First-principles data

Compound	Space group	System	Theory	Remark	Result
CaAl2ON2	#36	-	r2SCAN+U ΔSCF, scaled to measurement	-	estimated lowest 4f→5d absorption energy of Ce³⁺ 2.80 eV
Y2CoOs3Si4	#115	-	r2SCAN	-	ρ 9.44 g cm⁻³; E_compound − E_competing phases 8 meV atom⁻¹; atomisation energy per atom 6.37 eV atom⁻¹; DOS(EF) 0.45 per eV per atom
K14Ni8Sn9O32	#1	-	r2SCAN+U	-	B0 96 GPa
In2Te2Se	Cc	-	r2SCAN+rVV10	-	static εr 12
K2Na4(O2)3	#61	-	r2SCAN+rVV10	-	ρ 2.55 g cm⁻³; E_compound − E_competing phases 17 meV atom⁻¹; atomisation energy per atom 3.17 eV atom⁻¹
BaAcAgTe3	#62	-	an optimally tuned hybrid (PBE-based)	-	tuned SR EXX fraction 40.1 %; position variance ⟨r²⟩ − ⟨r⟩² of the tuning Wannier function 3.45 Å²
Ni4AlCrTi9O25	#4	-	r2SCAN+U	the magnetic order is undecided	largest atomic magnetic moment 2.39 μ_B; magnetic polarization J 0.00 T; lowest energy among non-FM spin configurations, referenced to FM -2 meV per magnetic atom
Cd16PdTe16	#160	(10-11) facet	r2SCAN	-	surface energy 0.3 J/m^2